Calculated properties

## thermal ALD of NiAl on Al/Ni-terminated NiAl(110) from Ni(dmap)2, then Al(CH3CH(CH2)CH3)3, doses: 10 Pa for 2 s then 100 Pa for 10 s, with 5 s purges, dmap: 1-dimethylamino-2-propoxide
a mean-field microkinetic model on RPBE//rev-vdW-DF2 (worse than guessing on published processes) results
remark: this model missed its lab check; growth from the precursor alone may be false; the model has no sink for the precursor's carbon, so any that stays limits growth; no growth of NiAl; that may be false, as this functional puts deposition too far uphill
net Al growth per cycle (400 °C): 0.00 atoms/nm²
net Ni growth per cycle (400 °C): 0.00 atoms/nm²

## thermal ALD of ZrAl3 on Al-terminated D023-ZrAl3(110) from Zr(N(CH3)2)4, then Al(C2H5)3, doses: 10 Pa for 2 s then 100 Pa for 10 s, with 5 s purges
a mean-field microkinetic model on RPBE//rev-vdW-DF2 (worse than guessing on published processes) results
remark: this model missed its lab check; growth from the precursor alone may be false; the model has no sink for the precursor's carbon, so any that stays limits growth; saturation is unsure, as dense layers rebuild the surface; no growth of ZrAl3, with solid ZrC favoured; that may be false, as this functional puts deposition too far uphill
net Al growth per cycle (100 °C): 0.00 atoms/nm²
net Zr growth per cycle (100 °C): 0.00 atoms/nm²

## thermal ALD of CuAl on Al/Cu-terminated η2-CuAl(001) (axes b < c < a) from [Cu(Me-amd)]2, then Al(CH3)2Cl, then H2, doses: 10 Pa for 2 s then 100 Pa for 10 s then 100 Pa for 10 s, with 5 s purges, Me-amd: N,N'-dimethylacetamidinate
a mean-field microkinetic model on r2SCAN+rVV10//rev-vdW-DF2 (worse than guessing on published processes) results
remark: this model missed its lab check; growth from the precursor alone may be false; the precursor already loosens a ligand as it lands; the model has no sink for the precursor's carbon, so any that stays limits growth; saturation is unsure, as dense layers rebuild the surface; self-limited growth, off the film's composition
net Al growth per cycle (100 °C): 0.00 atoms/nm²
net Cu growth per cycle (100 °C): 0.52 atoms/nm²

## thermal ALD of RuAl on Al/Ru-terminated RuAl(110) from Ru(acac)2(CO)2, then Al(C2H5)3, doses: 10 Pa for 2 s then 100 Pa for 10 s, with 5 s purges, acac: acetylacetonate
a mean-field microkinetic model on rev-vdW-DF2 (worse than guessing on published processes) results
remark: this model missed its lab check; the model has no sink for the precursor's carbon, so any that stays limits growth; no growth of RuAl, with solid C favoured; that may be false, as this functional puts deposition too far uphill
net Al growth per cycle (400 °C): 0.017 atoms/nm²
net Ru growth per cycle (400 °C): 0.00 atoms/nm²